PBE0-D3(BJ)/SMD//B3LYP-D4 predicts that the aqueous reaction H2O + H10Si5 (SMILES [SiH2]1[SiH2][SiH2][SiH2][SiH2]1) → SiH2(OH)(SiH2SiH2SiH2SiH3) (undissociated molecules at 1 mol/L in pure water, no explicit solvent) (remark: checked against only a few measurements) has a change in Gibbs energy on reaction at 25 °C of -34.1 kJ/mol.

r²SCAN+rVV10 on rev-vdW-DF2 geometries predicts that an ordered monolayer of the thiol C12H10S (R-SH → RS* + H*, R = biphenyl-4-yl, H* on a surface anion) on bare SnO2(110) in the rutile structure (Γ = 2.33 molecules nm⁻², 1/cell) (remark: not checked against measurements; sensitive to the slab's thickness) has an average reaction energy per adsorbate (uncoated surface and gas as reference, negative = favourable) of -2.87 eV.